First-principles data

Within r2SCAN-D4//PBE0-D3(BJ), the gas-phase reaction AlEt3 → AlEt2 + Et (remark: not checked against measurements) is found to have a BDE at 298 K of 290.0 kJ mol⁻¹. A hafnium–hydrogen defect pair (Hf$_{Si}$–H$_{i}$) in α-quartz SiO$_2$ (charge +1, atom: Hf with 4 O at 1.90 to 2.09 Å, part of the defect) was studied in HSE06 ΔSCF on r2SCAN geometries (remark: such values missed their lab check, which had only other elements; the frozen core may make Hf's shifts 10 to 20% too large), where its Hf 4f XPS chemical shift vs. Hf on the Si site (q = 0) equals 1.68 eV. Within r2SCAN+rVV10//rev-vdW-DF2, the reaction cyclo[CH(SiCl2)CHCHCHCH]* → cyclo[CH(SiCl)CHCHCHCH]* + Cl* on Si-terminated TiSi(210) (axes b < c < a) (remark: the same calculation in rev-vdW-DF2 missed its lab check) is found to have a transition-state energy relative to the adsorbed reactant of 0.15 eV. cyclo[C(CCH$_2$)CHCH(O)CHCHCH]* → cyclo[C(CCH)CHCH(O)CHCHCH]* + H* on Mo(111) was studied in harmonic transition-state theory on optB88-vdW//rev-vdW-DF2 (remark: the same calculation in rev-vdW-DF2 missed its lab check on barriers), where its log10 of the forward rate coefficient in s⁻¹ at 200 °C equals 9.3, its log10 of the forward rate coefficient in s⁻¹ at 300 °C equals 10.0, its log10 of the forward rate coefficient in s⁻¹ at 400 °C equals 10.5 and its log10 of the reverse rate constant in s⁻¹ at 300 °C, per site at unit coverages equals 6.9. the product complex of the gas-phase ligand exchange Ru(Me-amd)2(CO)2 + Si2H6 → RuH(Me-amd)(CO)2 + CH3NC(CH3)N(CH3)SiH2SiH3 (singlet; Me-amd: N,N'-dimethylacetamidinate) was studied in PBE0-D3(BJ)//ωB97X-D3(BJ) (remark: not checked against measurements), where its 298 K enthalpy referenced to the isolated reactants equals -73.9 kJ mol⁻¹. A Ga atom (bonded to 5 O; 3.60 Å from the defect) at interstitial H (charge +1; as a hydroxyl; nearest metals Ga at 2.5 Å, Ga at 2.6 Å, Ga at 2.6 Å, Ga at 3.2 Å and Ga at 3.3 Å) in amorphous Ga2O3 was studied in r2SCAN (remark: not checked against measurements; a learned potential made the glass; without the cell's charged background, about 0.2 eV higher per unit of positive charge; with the core hole its sign may differ), where its initial-state Ga 1s core-level shift (CLS) from the mean Ga binding energy in the defect-free film equals -0.04 eV and its initial-state Ga 1s core-level shift (CLS) from the same atom's binding energy in the pristine structure equals -0.02 eV. Within r2SCAN + transition-state theory, an O vacancy in amorphous In-Ga oxide (In:Ga = 1:1) (180-atom sample no. 5) (remark: a learned potential made the glass; not checked against measurements) is found to have an activation energy for defect diffusion (charge +2, 100–400 °C) of 1.06 eV and a log10 of the diffusion pre-exponential factor D$_0$ in cm²/s, charge state +2, 100 to 400 °C of -2.1. The substitutional-interstitial Ta-O pair (Ta on the Cu site) in Cu (Fm-3m) (108-atom host supercell) was studied in PBEsol on rescaled r2SCAN geometries (remark: not checked against measurements), where its binding energy (most stable structure identified, positive for attraction and negative for repulsion) equals 0.993 eV. Within r2SCAN, CoSi$_2$ (Fm-3m) (fluorite structure, [100] tension at a constant hydrostatic pressure of 8 GPa, other stress components relaxed, stress and strain relative to the hydrostatic state) (remark: not checked against measurements; run without spin, though a magnetic state lies lower at the highest stress; approximate; only a few wavevectors were tested) is found to have a true stress at the onset of the first instability (soft phonon mode) of 14.8 GPa and a nominal tensile strain at the onset of instability of 12.5 %. Al(Me-amd)(C$_2$H$_5$)$_2$ on NiAl(110) terminated by both Al and Ni (Me-amd: N,N'-dimethylacetamidinate) was studied in rev-vdW-DF2 (remark: this method missed its lab check on binding energies), where its Gibbs adsorption energy within the harmonic approximation at 200 °C and 10 Pa equals 0.28 eV, its Gibbs adsorption energy within the harmonic approximation at 300 °C and 10 Pa equals 0.63 eV and its Gibbs adsorption energy within the harmonic approximation at 400 °C and 10 Pa equals 0.99 eV. Within HSE06, carbon in an interstitial position in monoclinic HfO$_2$ (total magnetic moment 0 μB for q = 0 and 1 μB for q = -1, metastable configuration at q = 0) (remark: one charge is never the lowest (negative U); the host also self-traps holes; such values missed their lab check) is found to have a PL band width W(0 K) for hole capture by the -1 state of 0.58 eV. Within rev-vdW-DF2, a (100)-oriented surface of AlCu (C2/m) (outer planes as cut: Cu/AlCu/Cu/Al at depths of 0.0/1.1/2.2/2.3 Å, axes: 12.1 × 4.1 × 6.9 Å) (remark: not checked against measurements) is found to have a surface energy (at mid-range chemical potentials) of 2.1 J m-2, a surface energy (Al-poor limit) of 2.0 J m-2 and a surface energy (Al-rich limit) of 2.1 J m-2. the gas-phase dissociative electron attachment e⁻ + IrCp(CO)(py) → Ir(CO)(py) + Cp⁻ (py: pyridine) was studied in PBE0-D3(BJ)//ωB97X-D3(BJ) (remark: not checked against measurements), where its 0 K thermochemical threshold energy equals 1.38 eV. gaseous RuMeCl (name: chloro(methyl)ruthenium) was studied in CCSD(T)//ωB97X-D3(BJ) (remark: not checked against measurements), where its VDE (anion) equals 2.17 eV. monoclinic (P21/c) HfO$_2$ with La on 12.5% and Ti on 6.25% of cation sites and compensating vacancies on 3.12% of O sites (zero external stress, random alloy modelled by one Hf$_{26}$La$_4$Ti$_2$O$_{62}$ SQS) was studied in HSE06 on r2SCAN+rVV10 geometries (remark: not checked against measurements; the polar phase is strongly distorted), where its relative energy with respect to the ferroelectric Pca2_1 phase equals -21.7 meV per formula unit. Within r2SCAN+rVV10, polar orthorhombic (Pca21) HfO2 with Si on 6.25% of the cation sites ((111) film at -2% biaxial strain, one quasi-random Hf30Si2O64 cell, uniform polarization reversal through the tetragonal structure) (remark: the tetragonal structure is distorted) is found to have a transition-state volume per cation of 32.72 Å³ and a calculated E$_{gap}$ (at the transition state) of 5.0 eV. RuCl₂(CO)₃* + H* → RuCl(CO)₃* + HCl* on Ru/Si-terminated CsCl-type RuSi(110) was studied in rev-vdW-DF2, where its r(Ru···Cl) of the scissile bond in the transition structure equals 3.71 angstrom, its d$_{TS}$(Cl-H), forming bond equals 1.53 angstrom, its magnitude of the imaginary vibrational wavenumber at the saddle point, slab kept rigid equals 603 cm⁻¹, its net QTAIM charge on the adsorbate in the transition state equals -0.87 e and its ZPE correction to the forward barrier equals -0.10 eV. Li on Ga's site in wurtzite GaN (P63mc) (net spin 1 μB at charge -1 and 0 μB at charge -2) was studied in HSE06, where its double acceptor level (1−/2−) above E$_v$ equals 1.17 eV and its double acceptor level (1−/2−) below E$_c$ equals 2.05 eV. gaseous BaEt2 was studied in PBE0-D3(BJ), where its interatomic distance between the central barium atom and the carbon atom of the ligand equals 2.594 angstrom, its IAO net atomic charge on the central barium atom equals 1.86 e and its QTAIM atomic charge q(Ba) at the central atom equals 1.38 e. Within PBE0-D3(BJ)//ωB97X-D3(BJ), the gas-phase dissociative electron attachment e⁻ + BH(NH3) → B(NH3)⁻ (as loosely held pieces) + H (remark: not checked against measurements; a ground state's spin is unsure) is found to have a 0 K thermochemical threshold energy of 0.02 eV. An O atom (bonded to 1 Ga and 2 Zn; 2.90 Å from the defect) at interstitial H (charge -1; as H on metal; nearest metals Ga at 1.6 Å, Zn at 1.8 Å, Ga at 3.0 Å, Ga at 3.3 Å and Zn at 3.4 Å) in a-InGaZnO (In:Ga:Zn = 1:3:2) was studied in LAK on r2SCAN geometries (remark: such values missed their lab check; a learned potential made the glass; usually not the lowest form at this charge), where its ¹⁷O quadrupolar coupling constant C_Q equals 5.18 MHz. gaseous TiCl3(OCH2CF3) (name: trichloro(2,2,2-trifluoroethoxo)titanium) was studied in ωB97X-D3(BJ), where its centre-to-ligand Ti–Cl distance equals 2.169 angstrom, its distance between the titanium and oxygen atoms equals 1.737 angstrom, its angle subtended at Ti by two Cl atoms equals 110 degrees, its Cl-Ti-O bond angle (min.) equals 108 degrees and its θ$_{max}$(Cl–Ti–O) equals 109 degrees. Within optB88-vdW//rev-vdW-DF2, Al(CH$_3$)$_3$Cl on Ru(0001) (remark: the same calculation in rev-vdW-DF2 missed its lab check; a bond is so stretched that an adsorbate may be little more than its pieces; some starts fell apart, so it may be short-lived) is found to have an energy of formation from Al(s), CH$_4$(g), HCl(g) and H$_2$(g) of -1.90 eV. A carbon–fluorine defect pair (C$_{O}$–F$_{O}$) in ordered Hf$_{0.5}$Zr$_{0.5}$O$_2$ (Pc) (ordered alloy, ground-state structure in each charge state) was studied in DD-r2SCAN (remark: the supercell may bias an open shell's anisotropy; not checked against measurements), where its P$_{min}$ (q = -2, E$_F$ at VBM), lowest principal value of the elastic dipole tensor P$_{ij}$ (P > 0 for expansion) equals 5.7 eV, its P$_2$ (principal elastic dipole components ordered P$_1$ ≤ P$_2$ ≤ P$_3$, positive = expansive), q = -2, E$_F$ = E$_{VBM}$ equals 17.6 eV and its largest elastic dipole eigenvalue at charge -2, Fermi energy at the valence-band maximum (positive if the lattice expands) equals 22.8 eV.